DFT results

crystal  system  method  mean nearest-neighbor separation [Å]  out-of-plane distance between the outermost atoms [Å]  distance from a substituent to the closest unsubstituted atom of the slab [Å]
Co3Cu  (11-20) surface slab, about 7 Å thick ({110} on the underlying cubic axes), with Pt for the outermost Cu  GGA-PBEsol  2.381  6.364  2.501